Task: estimate the PET-OMat-S (machine-learned potential) result for PtNi$_{6}$Au in P4/mmm, no. 123.
Answer: elastic tensor component C$_{44}$ 103.8 GPa, Poisson's ratio from the Hill-averaged bulk and shear moduli 0.326, v$_{L}$ (polycrystal) 4.915 km s⁻¹, shear sound speed (polycrystalline) 2.496 km s⁻¹ and Debye temperature (elastic) 360.4 K